Calculated properties

(100) ZnMo2O4 surface (Fd-3m), outermost layer Mo2O4, subsurface Zn, from the bulk band edges by HSE06 hybrid DFT => ionization energy 4.20 eV
(1110) Be5Te3Se2 surface (I-4m2), outermost layer Be5Te3Se2, subsurface Be5Te3Se2, from the bulk band edges by r2SCAN meta-GGA => ionization energy 5.50 eV
(11-1) Cu2Ga2TeSe3 surface (C2), outermost layer Cu, subsurface GaSe2, from the bulk band edges by r2SCAN meta-GGA => ionization energy 4.97 eV
CaMg2As2 (P-3m1), (10-12) surface, ending in half a plane of Ca over Mg, from the bulk band edges by r2SCAN meta-GGA => ionization energy 3.56 eV
(10-1) BaSrCa2Te4 surface (P2/m), outermost layer BaCaTe2, subsurface Te, from the bulk band edges by r2SCAN+rVV10 => ionization energy 4.44 eV
Tl2HfSe3 (P21/m), (10-1) surface, ending in Tl over Se, from the bulk band edges by r2SCAN+rVV10 => ionization energy 4.45 eV
(001) AgNiF3 surface (Cmcm), outermost layer AgF, subsurface F, from the bulk band edges by r2SCAN+U => ionization energy 6.42 eV
(10-10) γ-indium(III) selenide surface (P61), outermost layer Se, subsurface In2Se3, from the bulk band edges by r2SCAN+rVV10 => ionization energy 6.04 eV
(10-3) C9H4FeN2O4 surface (P21/c), outermost layer O (out of ON), subsurface H, C (out of FeC2ON), half a plane of C4O2H2, FeCON (out of FeC2ON), C2OH, ON, C6H2, N (out of ON) and C2OH, from the bulk band edges by HSE06 hybrid DFT => ionization energy 6.26 eV
(010) α-barium dichromate surface, outermost layer 2 O, subsurface 4 O, 2 O and 2 Cr, from the bulk band edges by HSE06 hybrid DFT => ionization energy 9.63 eV
(101) Cu2FeSiSe4 surface (I-42m), outermost layer half a plane of Fe, subsurface Se, from the bulk band edges by r2SCAN meta-GGA => ionization energy 5.55 eV
(010) BaMg2Ti2O7 surface (Imm2), outermost layer O, subsurface 2 Mg, from the bulk band edges by HSE06 hybrid DFT => ionization energy 6.75 eV